Within r²SCAN+DMFT at 600 K, paramagnetic, orthorhombic ScTi4N5 (space group Immm, No. 71) is found to have a m*/m_band (DMFT) of 1.18, a γ per formula unit (DMFT) of 9.8 mJ/(mol K²), an instantaneous local moment from dynamical mean-field theory of 1.41 μ_B, a local magnetic moment at long times in dynamical mean-field theory of 0.08 μ_B and a DMFT gap in the paramagnetic phase of 0.0 eV. Within r²SCAN+DMFT at 600 K, paramagnetic, monoclinic Bi5Ir2O12 (space group C2/m, No. 12) is found to have a m*/m_band (DMFT) of 1.29, a γ per formula unit (DMFT) of 12.9 mJ/(mol K²), a maximum root-mean-square z component of the instantaneous local moment in DMFT of 1.35 μ_B, a largest dynamically screened local magnetic moment along a single axis in the paramagnetic phase (DMFT) of 0.26 μ_B and a DMFT gap in the paramagnetic phase of 0.0 eV.